First-principles data

* Sc3InBi2O4 (Amm2): GGA-PBEsol polycrystalline shear wave velocity 1.995 km s⁻¹, θ_D from the mean sound velocity 256.5 K